{"compound": "YTe", "space_group": "P6_3/mmc, hexagonal", "method": "DFT (r2SCAN)", "intrinsic (phonon-limited) resistivity along the easy transport direction at 300 K [μΩ-cm]": 32.47, "resistivity anisotropy ρ_max/ρ_min": 1.71, "Ziman resistivity ρ_e-ph at T = 77 K (r²SCAN) [μΩ-cm]": 8.85, "phonon-limited (1/ρ)(dρ/dT) at T = 300 K from r2SCAN [% per K]": 0.35, "r2SCAN Drude scattering time τ at 300 K [fs]": 9.2, "ħω_p (r²SCAN) [eV]": 3.43}
{"compound": "KPdH2", "space_group": "P4/mmm, tetragonal", "method": "DFT (PBEsol)", "intrinsic (phonon-limited) resistivity along the easy transport direction at 300 K [μΩ-cm]": 3.25, "resistivity anisotropy ρ_max/ρ_min": 22.72, "phonon-limited electrical resistivity at 77 K from the Ziman formula [μΩ-cm]": 0.35, "temperature coefficient of the phonon-limited resistivity at 300 K [% per K]": 0.62, "Drude scattering time τ at 300 K [fs]": 37.7, "ħω_p (PBEsol) [eV]": 5.22}
{"compound": "L10 TiGa", "method": "DFT (PBEsol)", "intrinsic (phonon-limited) resistivity along the easy transport direction at 300 K [μΩ-cm]": 12.80, "resistivity anisotropy ρ_max/ρ_min": 2.20, "phonon-limited electrical resistivity at 77 K from the Ziman formula [μΩ-cm]": 2.01, "temperature coefficient of the phonon-limited resistivity at 300 K [% per K]": 0.38, "Drude scattering time τ at 300 K [fs]": 12.7, "ħω_p (PBEsol) [eV]": 4.97}
{"compound": "YCu2Ge2", "space_group": "I4/mmm, tetragonal", "method": "DFT (PBEsol)", "intrinsic (phonon-limited) resistivity along the easy transport direction at 300 K [μΩ-cm]": 12.06, "resistivity anisotropy ρ_max/ρ_min": 1.04, "phonon-limited electrical resistivity at 77 K from the Ziman formula [μΩ-cm]": 2.09, "temperature coefficient of the phonon-limited resistivity at 300 K [% per K]": 0.36, "Drude scattering time τ at 300 K [fs]": 16.4, "ħω_p (PBEsol) [eV]": 4.91}
{"compound": "SrPtSb", "space_group": "P-6m2, hexagonal", "method": "DFT (PBEsol)", "intrinsic (phonon-limited) resistivity along the easy transport direction at 300 K [μΩ-cm]": 20.37, "resistivity anisotropy ρ_max/ρ_min": 5.03, "line resistivity at 8 nm linewidth and 300 K (square cross-section) [μΩ-cm]": 30.7}
{"compound": "Zr2Si2SbTe", "space_group": "P4mm, tetragonal", "method": "DFT (PBEsol)", "intrinsic (phonon-limited) resistivity along the easy transport direction at 300 K [μΩ-cm]": 16.17, "resistivity anisotropy ρ_max/ρ_min": 3.72, "phonon-limited electrical resistivity at 77 K from the Ziman formula [μΩ-cm]": 2.47, "temperature coefficient of the phonon-limited resistivity at 300 K [% per K]": 0.39, "Drude scattering time τ at 300 K [fs]": 18.9, "ħω_p (PBEsol) [eV]": 3.48}
{"compound": "Sc2B3H", "space_group": "R-3m, rhombohedral", "method": "DFT (PBEsol)", "intrinsic (phonon-limited) resistivity along the easy transport direction at 300 K [μΩ-cm]": 11.16, "resistivity anisotropy ρ_max/ρ_min": 1.34, "phonon-limited electrical resistivity at 77 K from the Ziman formula [μΩ-cm]": 0.46, "temperature coefficient of the phonon-limited resistivity at 300 K [% per K]": 0.532, "Drude scattering time τ at 300 K [fs]": 19.5, "ħω_p (PBEsol) [eV]": 4.54}
{"compound": "NaHf3P4", "space_group": "R-3m, rhombohedral", "method": "DFT (PBEsol)", "intrinsic (phonon-limited) resistivity along the easy transport direction at 300 K [μΩ-cm]": 44.33, "resistivity anisotropy ρ_max/ρ_min": 3.89, "phonon-limited electrical resistivity at 77 K from the Ziman formula [μΩ-cm]": 9.50, "temperature coefficient of the phonon-limited resistivity at 300 K [% per K]": 0.37, "Drude scattering time τ at 300 K [fs]": 9.8, "ħω_p (PBEsol) [eV]": 2.91}
{"compound": "Ni3ZnGaSn", "space_group": "P-6m2", "method": "DFT (PBEsol)", "intrinsic (phonon-limited) resistivity along the easy transport direction at 300 K [μΩ-cm]": 2.84, "resistivity anisotropy ρ_max/ρ_min": 8.56, "line resistivity at 8 nm linewidth and 300 K (square cross-section) [μΩ-cm]": 7.0}
{"compound": "ReBe2", "space_group": "Fd-3m, cubic", "method": "DFT (PBEsol)", "intrinsic (phonon-limited) resistivity along the easy transport direction at 300 K [μΩ-cm]": 11.70, "resistivity anisotropy ρ_max/ρ_min": 1.00, "phonon-limited electrical resistivity at 77 K from the Ziman formula [μΩ-cm]": 1.43, "temperature coefficient of the phonon-limited resistivity at 300 K [% per K]": 0.40, "Drude scattering time τ at 300 K [fs]": 10.1, "ħω_p (PBEsol) [eV]": 6.42}
{"compound": "ordered Hf0.5Ti0.5Os", "space_group": "P4/mmm, tetragonal", "method": "DFT (PBEsol)", "intrinsic (phonon-limited) resistivity along the easy transport direction at 300 K [μΩ-cm]": 4.00, "resistivity anisotropy ρ_max/ρ_min": 1.04, "phonon-limited electrical resistivity at 77 K from the Ziman formula [μΩ-cm]": 0.50, "temperature coefficient of the phonon-limited resistivity at 300 K [% per K]": 0.38, "Drude scattering time τ at 300 K [fs]": 59.4, "ħω_p (PBEsol) [eV]": 4.51}
{"compound": "PrPd2Ag7", "space_group": "P4/mmm, tetragonal", "method": "DFT (r2SCAN)", "intrinsic (phonon-limited) resistivity along the easy transport direction at 300 K [μΩ-cm]": 7.34, "resistivity anisotropy ρ_max/ρ_min": 2.24, "Ziman resistivity ρ_e-ph at T = 77 K (r²SCAN) [μΩ-cm]": 1.78, "phonon-limited (1/ρ)(dρ/dT) at T = 300 K from r2SCAN [% per K]": 0.347, "r2SCAN Drude scattering time τ at 300 K [fs]": 24.2, "ħω_p (r²SCAN) [eV]": 4.74}